First-principles data

Task: estimate the DFT (r2SCAN) result for Ag3HfF8 in Pm-3m.
Answer: mean net atomic charge of Ag from Bader analysis 1.02 e, mean net atomic charge of Hf from Bader analysis 2.94 e and mean net atomic charge of F from Bader analysis -0.75 e

Q: What does DFT (r2SCAN) give for TiMnPtAl in F-43m?
A: The elastic shear modulus is 121 GPa, the tensile modulus is 305 GPa, the Poisson's ratio is 0.26, the mass density is 9.92 g/cm3, the B is 208 GPa and the universal anisotropic index is 0.01.

Q: What does DFT (r2SCAN) give for LaPt2Zn in R-3m?
A: The Re(ε) at 633 nm is -1.9 and the imaginary part of the dielectric function at 633 nm is 19.

Task: estimate the r2SCAN+rVV10 result for the 119Sn Mössbauer spectrum of SrSn4Se5 in Immm.
Answer: ⟨δ⟩ relative to CaSnO3 or SnO2 3.77 mm/s